| compound | space group | functional | remark | E<sub>f</sub> [eV/atom] | observed |
|---|---|---|---|---|---|
| Ca<sub>2</sub>MgSbBi | Cmc2<sub>1</sub> | DFT (PBEsol) | - | -0.84 | - |
| InAlTe<sub>2</sub>S | Cm | r²SCAN+D3(BJ) | - | -0.60 | - |
| Co<sub>2</sub>Ti<sub>3</sub>Ge<sub>4</sub> | C2/m | PET-OMat-S (machine-learned potential) | - | -0.47 | - |
| La<sub>3</sub>Ni<sub>3</sub>Ge<sub>2</sub> | Cmcm | r2SCAN meta-GGA | - | -0.57 | - |
| TiTaB<sub>3</sub> | Cmcm | DFT (PBEsol) | - | -1.01 | - |
| Pt<sub>3</sub>CuNiAl<sub>3</sub> | I4mm | r2SCAN meta-GGA | - | -0.53 | - |
| InGa3AsSb3 | Cm | BEEF-vdW | doubtful: it includes the strain energy of another functional's geometry | 0.06 | - |
| zinc(II) oxide | Pbca | HSE06 hybrid DFT | - | -1.51 | ZnO (P63mc): formation enthalpy -348.28 kJ/mol (298.15 K) |
| Ba<sub>3</sub>SrPt<sub>3</sub> | R-3 | r²SCAN+SOC | - | -0.72 | - |
| Nb<sub>2</sub>WSe<sub>2</sub>S<sub>4</sub> | Cm | r2SCAN meta-GGA | doubtful: it includes the strain energy of another functional's geometry | -0.94 | - |
| NiGaF<sub>6</sub> | R-3 | r2SCAN meta-GGA | - | -2.38 | - |
| monoclinic ZnCdTaN3 (zinc cadmium tantalum nitride) | C2/m | vdW-DF-C09 | doubtful: it includes the strain energy of another functional's geometry | -0.68 | - |
| Ru<sub>5</sub>Ni<sub>3</sub> | C2/m | MACE-MPA-0 (machine-learned potential) | - | 0.17 | - |
| Y<sub>2</sub>ZnSn | P2<sub>1</sub>/m | PET-OMat-S (machine-learned potential) | - | -0.58 | - |
| TiMn<sub>2</sub>Ga<sub>3</sub> | Cmmm | r2SCAN meta-GGA | doubtful | -0.34 | - |
| Mg2Ag2In | P4/mbm | HSE06 hybrid DFT | doubtful: it includes the strain energy of another functional's geometry | -0.17 | - |
| V<sub>4</sub>Cr | R-3m | HSE06 hybrid DFT | doubtful: it includes the strain energy of another functional's geometry | 0.16 | - |
| Ni2Zr2Ge3 | Cmcm | N12 | doubtful: it includes the strain energy of another functional's geometry | -0.80 | - |
| LiYS<sub>2</sub> | I4<sub>1</sub>/amd | r²SCAN+rVV10 | - | -2.20 | - |
| CdHgSSe | Cm | TM | doubtful: it includes the strain energy of another functional's geometry | -0.33 | - |
| La<sub>2</sub>Y<sub>2</sub>Zn<sub>3</sub>Ga | R3m | r²SCAN-L | doubtful: it includes the strain energy of another functional's geometry | -0.41 | - |
| ordered Mg<sub>0.2</sub>Cd<sub>0.8</sub>O | I4/m | r2SCAN meta-GGA | - | -1.57 | - |
| Ba<sub>2</sub>RaAl<sub>3</sub>Si<sub>3</sub>H<sub>3</sub> | R3 | DFT (PBEsol) | - | -0.46 | - |
| TaMoRuCo4Rh | Amm2 | r2SCAN meta-GGA | - | -0.07 | - |
| CsAuO | I4/mmm | r²SCAN+D3(BJ)-ATM | - | -0.96 | - |
| Sc<sub>2</sub>ZnAl<sub>3</sub> | Pmm2 | DFT (PBEsol) | - | -0.47 | - |
| Cd3ZnSTe3 | R3m | r²SCAN+D3(BJ)-ATM+SOC | doubtful: it includes the strain energy of another functional's geometry | -0.57 | - |
| Sr<sub>3</sub>GaSb<sub>3</sub> | P2<sub>1</sub>/c | BLYP | doubtful: it includes the strain energy of another functional's geometry | -0.93 | - |
| TiAl<sub>4</sub> | I4/m | MACE-MPA-0 (machine-learned potential) | - | -0.26 | - |
| BaSrSeTe | R3m | r2SCAN meta-GGA | - | -2.21 | - |
| TaWMo<sub>2</sub> | Imm2 | DFT (PBEsol) | - | -0.12 | - |
| Y<sub>2</sub>Co<sub>2</sub>Ga | P4/mbm | PET-OMat-S (machine-learned potential) | - | -0.33 | - |